Calculated properties

Cu [Fm-3m], B_i–S_Cu defect pair, cell with 108 lattice sites, defect–defect distance 4.05 Å, 1 bridging host atom, B 6-fold coordinated to Cu by PBEsol on rescaled r2SCAN geometries (remark: not checked against measurements; the lone B has another site of nearly the same energy) => pair binding energy (positive when binding is favorable) 0.014 eV